DFT results

Calculations on sodium arsenide (101̄0) (P6₃/mmc, #194) (outermost layer half a plane of Na, subsurface Na₂As) with DFT (r2SCAN) yield a Δz of surface Na (positive away from the slab center) of -0.07 Å.

With r2SCAN+rVV10, we obtain for antifluorite sodium telluride (1 1 0) (outermost layer Na₂Te, subsurface Na₂Te) a Δz of surface Te (positive away from the slab center) of -0.04 Å and a Δz of surface Na (positive away from the slab center) of -0.11 Å.

With r2SCAN+rVV10, we obtain for Ca₂BaSe₃ (101̄1) (P3̄m1, #164) (outermost layer half a plane of Se, subsurface Ca, Se and Ba) a Δz of surface Se (positive away from the slab center) of -0.13 Å.

With DFT (r2SCAN), we obtain for ZnCaO₂ (1 0 1) (Pnma, #62) (outermost layer Zn, subsurface O) a Δz of surface Zn (positive away from the slab center) of -0.30 Å.

With DFT (r2SCAN), we obtain for Heusler AlTiCu₂ (1 1 0) (outermost layer AlTiCu2, subsurface AlTiCu2) a Δz of surface Cu (positive away from the slab center) of -0.04 Å, a Δz of surface Ti (positive away from the slab center) of -0.01 Å and a Δz of surface Al (positive away from the slab center) of 0.02 Å.

Calculations on MoPt2-type Pt₂V (0 1 1) (outermost layer Pt, subsurface V) with DFT (r2SCAN) yield a Δz of surface Pt (positive away from the slab center) of 0.00 Å.

Calculations on Fe₃Tl₂S₄ (1 1 0) (Ibam, #72) (outermost layer Fe, subsurface 2 S, Tl and Fe) with DFT (r2SCAN) yield a Δz of surface Fe (positive away from the slab center) of -2.21 Å.

Calculations on the (001) surface of BaAu2SiTe4 (I222) (ending in AuTe2 over BaSi) with r2SCAN+rVV10 yield a Δz of surface Au (positive away from the slab center) of 0.02 Å and a Δz of surface Te (positive away from the slab center) of 0.10 Å.

Calculations on barium disilicide (101̄1) (P6/mmm, #191) (outermost layer Si, subsurface Ba) with DFT (r2SCAN) yield a Δz of surface Si (positive away from the slab center) of -0.08 Å.

With DFT (r2SCAN), we obtain for Sc₆N₅ (1 0 1̄) (C2/m, #12) (outermost layer Sc, subsurface Sc₄N₅) a Δz of surface Sc (positive away from the slab center) of -0.04 Å.

Calculations on the (100) surface of rock-salt HgSe (Fm-3m) (ending in HgSe over HgSe) with DFT (r2SCAN) yield a Δz of surface Se (positive away from the slab center) of 0.06 Å and a Δz of surface Hg (positive away from the slab center) of -0.05 Å.

With DFT (r2SCAN), we obtain for C14 Co₂Mg (101̄1) (P6₃/mmc, #194) (outermost layer half a plane of Co, subsurface MgCo) a Δz of surface Co (positive away from the slab center) of -0.18 Å.

Calculations on titanium borate (1 0 1̄) (C2/c, #15) (outermost layer O, subsurface TiBO) with r2SCAN+U yield a Δz of surface O (positive away from the slab center) of -0.06 Å.

Calculations on Pd₆Ca₂Ge (1 1 0) (C2/m, #12) (outermost layer Pd, subsurface Ca) with DFT (r2SCAN) yield a Δz of surface Pd (positive away from the slab center) of -0.13 Å.

With r2SCAN+rVV10, we obtain for platinum diselenide (0001) (R3̄m, #166) (outermost layer Se, subsurface Pt) a Δz of surface Se (positive away from the slab center) of 0.02 Å.

With DFT (r2SCAN), we obtain for LaB₂O₄Cl (0 1 1) (P1̄, #2) (outermost layer O, subsurface BO) a Δz of surface O (positive away from the slab center) of -0.23 Å.

With DFT (r2SCAN), we obtain for Magnéli phase V₆O₁₁ (1 0 2) (outermost layer V₂O₂, subsurface O) a Δz of surface V (positive away from the slab center) of -0.20 Å.

Calculations on the (110) surface of stannite Cu2CdSiTe4 (I-42m) (ending in half a plane of Cu over Te) with r2SCAN+rVV10 yield a Δz of surface Cu (positive away from the slab center) of -0.71 Å.

Calculations on the (100) surface of BaNd2PtO5 (P4/mbm) (ending in Nd over 2 O) with DFT (r2SCAN) yield a Δz of surface Nd (positive away from the slab center) of -0.21 Å.

Calculations on the (100) surface of BaNb2O6 (Pbam) (ending in O over O and O) with DFT (r2SCAN) yield a Δz of surface O (positive away from the slab center) of -0.08 Å.

Calculations on the (11-20) surface of KNiCl3 (P63cm) (ending in KCl over 2 Cl) with r2SCAN+U yield a Δz of surface Cl (positive away from the slab center) of 0.01 Å and a Δz of surface K (positive away from the slab center) of -0.39 Å.

With r2SCAN+rVV10, we obtain for Ag₂GeTe₂S (1 0 0) (Cmc2₁, #36) (outermost layer Te, subsurface Ag) a Δz of surface Te (positive away from the slab center) of 0.06 Å.

Calculations on Rh₃Si₄ (0 1 1) (Pnma, #62) (outermost layer Si, subsurface RhSi) with DFT (r2SCAN) yield a Δz of surface Si (positive away from the slab center) of -0.29 Å.

Calculations on antimony trisulfide (0 1 1) (P2₁/m, #11) (outermost layer 2 Sb, subsurface S) with r2SCAN+rVV10 yield a Δz of surface Sb (positive away from the slab center) of -0.27 Å.

Calculations on CrMgF₆ (011̄2) (R3̄, #148) (outermost layer F, subsurface 2 F) with r2SCAN+U yield a Δz of surface F (positive away from the slab center) of 0.07 Å.

Calculations on the (001) surface of ZrAu3 (Pmmn) (ending in 2 Au over ZrAu) with DFT (r2SCAN) yield a Δz of surface Au (positive away from the slab center) of -0.05 Å.

Calculations on InCu₂Tm₂ (1 1 0) (P4/mbm, #127) (outermost layer half a plane of In, subsurface Tm) with DFT (r2SCAN) yield a Δz of surface In (positive away from the slab center) of -0.17 Å.

With DFT (r2SCAN), we obtain for Ni₂DyP₂ (1 0 3) (I4/mmm, #139) (outermost layer Ni, subsurface P) a Δz of surface Ni (positive away from the slab center) of -0.36 Å.

Calculations on ordered Hg₀.₅Zn₀.₅Te (1 1 0) (Pmc2₁, #26) (outermost layer HgZnTe₂, subsurface HgZnTe₂) with r2SCAN+rVV10 yield a Δz of surface Zn (positive away from the slab center) of -0.70 Å and a Δz of surface Hg (positive away from the slab center) of -0.64 Å.

With DFT (r2SCAN), we obtain for the (100) surface of rock-salt NaCl (Fm-3m) (ending in NaCl over NaCl) a Δz of surface Na (positive away from the slab center) of -0.06 Å and a Δz of surface Cl (positive away from the slab center) of 0.04 Å.

With DFT (r2SCAN), we obtain for GaCdAsS (112̄0) (R3m, #160) (outermost layer GaCdAsS, subsurface GaCdAsS) a Δz of surface Ga (positive away from the slab center) of -0.51 Å, a Δz of surface As (positive away from the slab center) of 0.22 Å, a Δz of surface S (positive away from the slab center) of 0.16 Å and a Δz of surface Cd (positive away from the slab center) of -0.37 Å.

With DFT (r2SCAN), we obtain for Co₅B₁₆ (0 0 1) (Pmma, #51) (outermost layer B, subsurface 2 Co, half a plane of B and 2 B) a Δz of surface B (positive away from the slab center) of -0.23 Å.